Relaxed structures from a DFT study of a neutral Zn atom on Al's site in clean AlAs(001)-c(4×4)β

They can include metastable forms and reference structures, such as a clean host or a free molecule. Learned potentials proposed many of the starting structures, and made any amorphous part.

A slab (Al47As62H12Zn, net moment 1 μB), relaxed in r2SCAN+rVV10 with the first 28 atoms held:
122
Lattice="11.331 0 0 0 11.331 0 0 0 32.5" pbc="T T F"
H 3.426 0.594 6
H 9.092 0.594 6
H 5.072 2.239 6
H 10.737 2.239 6
H 0.594 3.426 6
H 6.259 3.426 6
H 3.426 6.259 6
H 9.092 6.259 6
H 5.072 7.904 6
H 10.737 7.904 6
H 0.594 9.092 6
H 6.259 9.092 6
As 4.249 1.416 6.994
As 9.915 1.416 6.994
As 1.416 4.249 6.994
As 7.082 4.249 6.994
As 4.249 7.082 6.994
As 9.915 7.082 6.994
As 1.416 9.915 6.994
As 7.082 9.915 6.994
Al 0 0 8.41
Al 5.665 0 8.41
Al 2.833 2.833 8.41
Al 8.498 2.833 8.41
Al 0 5.665 8.41
Al 5.665 5.665 8.41
Al 2.833 8.498 8.41
Al 8.498 8.498 8.41
As 1.426 1.388 9.814
As 7.095 1.38 9.812
As 4.218 4.26 9.821
As 9.89 4.26 9.808
As 1.424 7.05 9.813
As 7.092 7.054 9.815
As 4.221 9.929 9.807
As 9.885 9.925 9.82
Al 5.668 2.822 11.23
Al 11.312 2.816 11.219
Al 5.623 8.466 11.223
Al 11.31 8.472 11.225
Al 2.799 5.64 11.283
Al 8.439 5.6 11.272
Al 2.79 11.286 11.266
Al 8.448 11.282 11.277
As 4.226 1.391 12.632
As 9.894 1.395 12.634
As 4.234 7.057 12.632
As 9.879 7.051 12.632
As 1.376 4.207 12.665
As 7.036 4.215 12.666
As 1.378 9.875 12.665
As 7.034 9.86 12.664
Al 8.466 2.821 14.047
Al 2.833 8.454 14.047
Al 2.817 2.803 14.082
Al 11.286 5.635 14.071
Zn 5.637 5.655 14.061
Al 8.455 8.442 14.087
Al 5.625 11.296 14.071
Al 11.301 11.311 14.062
As 4.226 4.225 15.449
As 1.387 1.381 15.486
As 7.054 1.39 15.459
As 9.873 4.224 15.505
As 1.396 7.048 15.459
As 7.05 7.044 15.493
As 4.221 9.877 15.506
As 9.885 9.887 15.456
Al 5.606 2.807 16.848
Al 11.307 2.803 16.91
Al 2.807 5.6 16.853
Al 8.45 5.664 16.914
Al 5.67 8.452 16.908
Al 11.315 8.475 16.86
Al 2.801 11.302 16.915
Al 8.475 11.309 16.865
As 4.218 1.413 18.317
As 9.891 1.357 18.312
As 1.415 4.214 18.32
As 7.027 4.186 18.298
As 4.191 7.027 18.293
As 9.926 7.076 18.309
As 1.357 9.887 18.316
As 7.076 9.922 18.313
Al 5.645 0.002 19.707
Al 8.457 2.775 19.696
Al 0.003 5.644 19.707
Al 5.552 5.551 19.693
Al 2.779 8.453 19.695
Al 8.557 8.553 19.7
Al 2.799 2.795 19.776
Al 11.306 11.306 19.778
As 7.054 7.051 20.899
As 9.954 4.148 21.051
As 4.15 9.951 21.052
As 1.387 1.385 21.192
As 7.055 1.389 21.181
As 1.393 7.052 21.18
As 4.188 4.186 21.286
As 9.92 9.918 21.291
Al 8.472 5.63 22.22
Al 5.633 8.47 22.22
Al 11.3 2.803 22.626
Al 2.804 11.297 22.626
Al 8.559 0.15 22.668
Al 5.547 2.625 22.667
Al 2.626 5.544 22.667
Al 0.153 8.556 22.667
As 7.111 4.338 23.763
As 9.768 6.992 23.759
As 4.341 7.108 23.762
As 6.995 9.765 23.76
As 4.148 1.3 24.189
As 9.959 1.471 24.192
As 1.303 4.145 24.19
As 1.473 9.955 24.192
As 6.148 6.145 25.19
As 7.964 7.96 25.187
As 8.871 3.402 25.262
As 10.704 5.235 25.26
As 3.405 8.868 25.261
As 5.237 10.702 25.26

A slab (Al47As62H12Zn, net moment 0.9 μB), relaxed in r2SCAN+rVV10 with the first 28 atoms held:
122
Lattice="11.331 0 0 0 11.331 0 0 0 32.5" pbc="T T F"
H 3.426 0.594 6
H 9.092 0.594 6
H 5.072 2.239 6
H 10.737 2.239 6
H 0.594 3.426 6
H 6.259 3.426 6
H 3.426 6.259 6
H 9.092 6.259 6
H 5.072 7.904 6
H 10.737 7.904 6
H 0.594 9.092 6
H 6.259 9.092 6
As 4.249 1.416 6.994
As 9.915 1.416 6.994
As 1.416 4.249 6.994
As 7.082 4.249 6.994
As 4.249 7.082 6.994
As 9.915 7.082 6.994
As 1.416 9.915 6.994
As 7.082 9.915 6.994
Al 0 0 8.41
Al 5.665 0 8.41
Al 2.833 2.833 8.41
Al 8.498 2.833 8.41
Al 0 5.665 8.41
Al 5.665 5.665 8.41
Al 2.833 8.498 8.41
Al 8.498 8.498 8.41
As 1.427 1.386 9.817
As 7.097 1.387 9.812
As 4.22 4.259 9.822
As 9.88 4.261 9.808
As 1.427 7.056 9.814
As 7.092 7.053 9.813
As 4.218 9.923 9.808
As 9.886 9.924 9.82
Al 5.633 2.788 11.232
Al 11.321 2.834 11.223
Al 5.64 8.477 11.214
Al 11.315 8.479 11.226
Al 2.766 5.606 11.283
Al 8.449 5.616 11.265
Al 2.807 11.298 11.275
Al 8.453 11.289 11.275
As 4.22 1.39 12.636
As 9.897 1.399 12.632
As 4.227 7.055 12.63
As 9.883 7.056 12.632
As 1.372 4.198 12.67
As 7.036 4.209 12.663
As 1.381 9.881 12.666
As 7.037 9.865 12.663
Al 11.297 5.622 14.047
Al 5.611 11.31 14.047
Zn 2.806 2.788 14.061
Al 8.477 2.807 14.07
Al 5.622 5.635 14.084
Al 2.817 8.467 14.07
Al 8.467 8.457 14.063
Al 11.311 11.325 14.083
As 1.39 1.39 15.482
As 7.046 1.385 15.459
As 4.212 4.218 15.451
As 9.884 4.223 15.505
As 1.388 7.043 15.459
As 7.055 7.053 15.492
As 4.217 9.891 15.505
As 9.878 9.884 15.456
Al 5.614 2.82 16.848
Al 11.316 2.777 16.9
Al 2.814 5.612 16.854
Al 8.459 5.638 16.922
Al 5.639 8.464 16.916
Al 11.313 8.477 16.859
Al 2.771 11.315 16.904
Al 8.472 11.31 16.864
As 4.212 1.42 18.301
As 9.882 1.356 18.317
As 1.416 4.212 18.306
As 7.03 4.185 18.312
As 4.185 7.034 18.308
As 9.916 7.076 18.302
As 1.353 9.883 18.32
As 7.072 9.916 18.307
Al 5.636 0.007 19.694
Al 8.458 2.77 19.706
Al 0.003 5.639 19.695
Al 5.55 5.553 19.699
Al 2.77 8.459 19.706
Al 8.551 8.551 19.701
Al 2.797 2.797 19.769
Al 11.3 11.304 19.775
As 7.051 7.052 20.905
As 9.956 4.15 21.051
As 4.147 9.958 21.051
As 1.384 1.386 21.185
As 7.046 1.385 21.179
As 1.384 7.048 21.179
As 4.183 4.186 21.285
As 9.914 9.916 21.29
Al 8.472 5.629 22.221
Al 5.628 8.475 22.22
Al 11.3 2.8 22.624
Al 2.798 11.301 22.625
Al 8.552 0.148 22.667
Al 5.542 2.624 22.666
Al 2.621 5.543 22.666
Al 0.147 8.555 22.666
As 7.108 4.336 23.76
As 9.764 6.992 23.762
As 4.335 7.11 23.759
As 6.99 9.766 23.763
As 4.143 1.301 24.189
As 9.953 1.47 24.188
As 1.299 4.145 24.19
As 1.468 9.955 24.189
As 6.141 6.144 25.185
As 7.957 7.959 25.189
As 8.866 3.4 25.26
As 10.701 5.232 25.262
As 3.398 8.867 25.261
As 5.229 10.702 25.261

A slab (Al47As62H12Zn, net moment 1 μB), relaxed in r2SCAN+rVV10 with the first 28 atoms held:
122
Lattice="11.331 0 0 0 11.331 0 0 0 32.5" pbc="T T F"
H 3.426 0.594 6
H 9.092 0.594 6
H 5.072 2.239 6
H 10.737 2.239 6
H 0.594 3.426 6
H 6.259 3.426 6
H 3.426 6.259 6
H 9.092 6.259 6
H 5.072 7.904 6
H 10.737 7.904 6
H 0.594 9.092 6
H 6.259 9.092 6
As 4.249 1.416 6.994
As 9.915 1.416 6.994
As 1.416 4.249 6.994
As 7.082 4.249 6.994
As 4.249 7.082 6.994
As 9.915 7.082 6.994
As 1.416 9.915 6.994
As 7.082 9.915 6.994
Al 0 0 8.41
Al 5.665 0 8.41
Al 2.833 2.833 8.41
Al 8.498 2.833 8.41
Al 0 5.665 8.41
Al 5.665 5.665 8.41
Al 2.833 8.498 8.41
Al 8.498 8.498 8.41
As 1.429 1.383 9.82
As 7.095 1.383 9.824
As 4.216 4.262 9.825
As 9.882 4.262 9.819
As 1.429 7.049 9.824
As 7.094 7.049 9.818
As 4.215 9.928 9.819
As 9.882 9.928 9.825
Al 5.641 2.807 11.222
Al 11.305 2.807 11.214
Al 5.637 8.47 11.212
Al 11.305 8.471 11.221
Al 2.777 5.611 11.279
Al 8.44 5.608 11.269
Al 2.777 11.276 11.272
Al 8.441 11.275 11.279
As 4.217 1.383 12.637
As 9.884 1.391 12.638
As 9.877 7.047 12.635
As 4.222 7.055 12.64
As 1.362 4.196 12.674
As 7.034 4.202 12.676
As 1.371 9.864 12.675
As 7.026 9.857 12.671
Al 2.8 2.787 14.077
Al 8.472 2.796 14.084
Al 5.625 5.638 14.082
Al 11.275 5.627 14.076
Al 8.454 8.441 14.076
Al 2.809 8.459 14.084
Al 5.613 11.289 14.076
Al 11.289 11.303 14.072
As 1.381 1.374 15.493
As 7.042 1.372 15.468
As 4.209 4.215 15.478
As 9.875 4.216 15.513
As 1.376 7.037 15.468
As 7.044 7.039 15.51
As 4.212 9.88 15.513
As 9.869 9.875 15.463
Al 5.637 2.8 16.891
Al 11.303 2.791 16.926
Al 2.793 5.633 16.898
Al 8.437 5.611 16.95
Al 5.615 8.441 16.944
Al 11.297 8.467 16.874
Al 2.788 11.296 16.932
Al 8.462 11.295 16.88
As 9.887 1.339 18.316
As 4.203 1.414 18.322
As 1.415 4.198 18.329
As 7.018 4.184 18.328
As 4.188 7.018 18.322
As 9.901 7.065 18.31
As 1.339 9.882 18.322
As 7.065 9.898 18.315
Al 8.442 2.764 19.682
Zn 5.494 5.498 19.71
Al 11.317 5.627 19.707
Al 2.76 8.428 19.683
Al 8.533 8.531 19.733
Al 5.629 11.32 19.706
Al 2.799 2.791 19.815
Al 11.292 11.291 19.786
As 7.032 7.024 20.878
As 4.13 9.932 21.048
As 9.939 4.127 21.052
As 1.365 1.368 21.2
As 7.041 1.374 21.173
As 1.382 7.024 21.178
As 4.166 4.163 21.316
As 9.913 9.905 21.293
Al 8.439 5.616 22.197
Al 5.613 8.427 22.195
Al 11.277 2.786 22.635
Al 2.765 11.26 22.621
Al 8.538 0.13 22.659
Al 5.527 2.618 22.653
Al 2.602 5.495 22.668
Al 0.132 8.519 22.659
As 6.986 9.726 23.745
As 7.091 4.318 23.757
As 9.749 6.956 23.759
As 4.32 7.072 23.755
As 4.164 1.234 24.162
As 9.925 1.453 24.193
As 1.269 4.127 24.208
As 1.453 9.908 24.193
As 6.125 6.118 25.186
As 7.952 7.935 25.178
As 5.224 10.654 25.239
As 8.836 3.378 25.265
As 10.677 5.212 25.272
As 3.383 8.82 25.256

A slab (Al47As62H12Zn, net moment 1 μB), relaxed in r2SCAN+rVV10 with the first 28 atoms held:
122
Lattice="11.331 0 0 0 11.331 0 0 0 32.5" pbc="T T F"
H 3.426 0.594 6
H 9.092 0.594 6
H 5.072 2.239 6
H 10.737 2.239 6
H 0.594 3.426 6
H 6.259 3.426 6
H 3.426 6.259 6
H 9.092 6.259 6
H 5.072 7.904 6
H 10.737 7.904 6
H 0.594 9.092 6
H 6.259 9.092 6
As 4.249 1.416 6.994
As 9.915 1.416 6.994
As 1.416 4.249 6.994
As 7.082 4.249 6.994
As 4.249 7.082 6.994
As 9.915 7.082 6.994
As 1.416 9.915 6.994
As 7.082 9.915 6.994
Al 0 0 8.41
Al 5.665 0 8.41
Al 2.833 2.833 8.41
Al 8.498 2.833 8.41
Al 0 5.665 8.41
Al 5.665 5.665 8.41
Al 2.833 8.498 8.41
Al 8.498 8.498 8.41
As 1.429 1.385 9.816
As 7.092 1.388 9.817
As 4.22 4.259 9.819
As 9.883 4.262 9.816
As 7.094 7.05 9.816
As 1.426 7.052 9.817
As 4.217 9.928 9.814
As 9.885 9.924 9.819
Al 5.648 2.813 11.229
Al 11.307 2.809 11.218
Al 5.64 8.476 11.216
Al 11.303 8.468 11.228
Al 2.781 5.615 11.271
Al 8.447 5.614 11.276
Al 2.781 11.279 11.271
Al 8.447 11.282 11.271
As 4.222 1.384 12.636
As 9.886 1.389 12.63
As 9.882 7.048 12.643
As 4.219 7.057 12.627
As 1.369 4.203 12.664
As 7.04 4.206 12.677
As 1.374 9.867 12.67
As 7.033 9.87 12.661
Al 2.801 2.79 14.071
Al 8.497 2.813 14.09
Al 11.268 5.607 14.091
Al 5.641 5.666 14.082
Al 8.44 8.44 14.082
Al 2.811 8.458 14.08
Al 5.623 11.294 14.08
Al 11.29 11.304 14.071
As 1.387 1.375 15.488
As 7.05 1.385 15.467
As 4.219 4.218 15.461
As 9.869 4.223 15.516
As 1.377 7.043 15.467
As 7.056 7.036 15.499
As 4.212 9.881 15.511
As 9.875 9.873 15.461
Al 5.634 2.803 16.891
Al 11.29 2.806 16.893
Al 2.788 5.617 16.874
Zn 8.451 5.637 16.936
Al 5.655 8.441 16.899
Al 11.293 8.463 16.891
Al 2.791 11.298 16.922
Al 8.471 11.301 16.873
As 4.206 1.409 18.314
As 9.886 1.355 18.313
As 1.406 4.206 18.317
As 7.026 4.186 18.309
As 4.193 7.022 18.306
As 9.907 7.066 18.303
As 1.353 9.887 18.319
As 7.072 9.9 18.309
Al 8.434 2.775 19.688
Al 5.554 5.521 19.695
Al 11.317 5.661 19.688
Al 2.769 8.447 19.699
Al 8.573 8.537 19.694
Al 5.643 11.324 19.697
Al 2.793 2.794 19.778
Al 11.298 11.302 19.778
As 7.05 7.044 20.897
As 9.953 4.14 21.039
As 4.146 9.946 21.051
As 1.381 1.382 21.193
As 7.054 1.371 21.18
As 1.391 7.038 21.182
As 4.176 4.179 21.297
As 9.915 9.916 21.295
Al 8.471 5.62 22.209
Al 5.63 8.461 22.218
Al 11.292 2.804 22.62
Al 2.797 11.294 22.621
Al 8.554 0.14 22.669
Al 5.547 2.615 22.656
Al 2.619 5.536 22.673
Al 0.145 8.545 22.656
As 7.108 4.329 23.758
As 9.765 6.98 23.758
As 4.337 7.097 23.765
As 6.997 9.753 23.764
As 4.153 1.287 24.181
As 9.95 1.471 24.187
As 1.294 4.138 24.193
As 1.471 9.94 24.181
As 6.143 6.131 25.19
As 7.963 7.947 25.188
As 8.862 3.393 25.26
As 10.7 5.228 25.263
As 3.395 8.858 25.257
As 5.232 10.693 25.253

A slab (Al47As62H12Zn, net moment 1 μB), relaxed in r2SCAN+rVV10 with the first 28 atoms held:
122
Lattice="11.331 0 0 0 11.331 0 0 0 32.5" pbc="T T F"
H 3.426 0.594 6
H 9.092 0.594 6
H 5.072 2.239 6
H 10.737 2.239 6
H 0.594 3.426 6
H 6.259 3.426 6
H 3.426 6.259 6
H 9.092 6.259 6
H 5.072 7.904 6
H 10.737 7.904 6
H 0.594 9.092 6
H 6.259 9.092 6
As 4.249 1.416 6.994
As 9.915 1.416 6.994
As 1.416 4.249 6.994
As 7.082 4.249 6.994
As 4.249 7.082 6.994
As 9.915 7.082 6.994
As 1.416 9.915 6.994
As 7.082 9.915 6.994
Al 0 0 8.41
Al 5.665 0 8.41
Al 2.833 2.833 8.41
Al 8.498 2.833 8.41
Al 0 5.665 8.41
Al 5.665 5.665 8.41
Al 2.833 8.498 8.41
Al 8.498 8.498 8.41
As 1.43 1.388 9.809
As 7.093 1.386 9.819
As 4.214 4.261 9.814
As 9.887 4.259 9.815
As 1.427 7.053 9.818
As 7.092 7.057 9.808
As 4.221 9.924 9.812
As 9.884 9.922 9.815
Al 5.658 2.833 11.23
Al 11.298 2.791 11.225
Al 5.648 8.48 11.216
Al 11.307 8.475 11.225
Al 2.782 5.617 11.276
Al 8.434 5.607 11.272
Al 2.789 11.288 11.266
Al 8.473 11.3 11.282
As 4.229 1.389 12.631
As 9.886 1.404 12.635
As 9.884 7.046 12.632
As 4.225 7.066 12.632
As 1.359 4.206 12.666
As 7.049 4.203 12.666
As 1.383 9.872 12.665
As 7.036 9.877 12.662
Al 5.649 5.634 14.039
Al 11.287 11.328 14.038
Al 2.803 2.793 14.061
Zn 8.489 2.811 14.07
Al 11.271 5.624 14.094
Al 2.819 8.469 14.071
Al 8.467 8.459 14.063
Al 5.636 11.311 14.09
As 1.381 1.388 15.483
As 7.056 1.394 15.454
As 4.223 4.224 15.453
As 9.875 4.221 15.51
As 7.054 7.045 15.489
As 1.39 7.054 15.461
As 4.217 9.884 15.508
As 9.88 9.896 15.452
Al 5.637 2.779 16.849
Al 11.3 2.825 16.902
Al 2.796 5.623 16.864
Al 8.48 5.636 16.914
Al 5.65 8.462 16.916
Al 11.306 8.487 16.859
Al 2.793 11.313 16.915
Al 8.455 11.323 16.852
As 4.209 1.425 18.316
As 9.89 1.359 18.302
As 1.426 4.215 18.322
As 7.025 4.19 18.297
As 4.191 7.03 18.303
As 9.915 7.089 18.308
As 1.352 9.895 18.315
As 7.078 9.914 18.31
Al 5.642 0.004 19.695
Al 8.46 2.775 19.689
Al 5.555 5.55 19.7
Al 0.002 5.651 19.695
Al 2.773 8.463 19.697
Al 8.554 8.558 19.71
Al 2.801 2.802 19.787
Al 11.3 11.316 19.775
As 7.051 7.054 20.905
As 9.954 4.153 21.043
As 4.148 9.959 21.05
As 1.384 1.389 21.193
As 7.052 1.391 21.173
As 1.387 7.057 21.177
As 4.19 4.191 21.294
As 9.919 9.927 21.294
Al 8.473 5.632 22.22
Al 5.631 8.477 22.221
Al 11.297 2.81 22.623
Al 2.804 11.305 22.627
Al 8.554 0.157 22.668
Al 5.549 2.624 22.668
Al 2.623 5.551 22.668
Al 0.152 8.563 22.668
As 7.111 4.34 23.764
As 9.766 6.997 23.759
As 4.338 7.115 23.763
As 6.992 9.771 23.762
As 4.148 1.305 24.192
As 9.954 1.479 24.189
As 1.299 4.152 24.188
As 1.473 9.961 24.192
As 6.144 6.147 25.19
As 7.962 7.965 25.188
As 8.869 3.407 25.265
As 10.705 5.243 25.262
As 3.401 8.872 25.264
As 5.236 10.707 25.264
